Calculated properties

In2BaSe2 (R-3m, rhombohedral), (01-18) slab | r²SCAN+rVV10 | surface energy: 0.37 J m⁻²
SnBrF (Pna21, orthorhombic), (130) slab | DFT (r2SCAN) | surface energy: 0.14 J m⁻²
Au3Ag2 (P4/m, tetragonal), (111) slab | DFT (r2SCAN) | surface energy: 1.04 J m⁻²
ullmannite-type IrSbS, (211) slab | DFT (r2SCAN) (remark: may be polar) | surface energy: 1.57 J m⁻²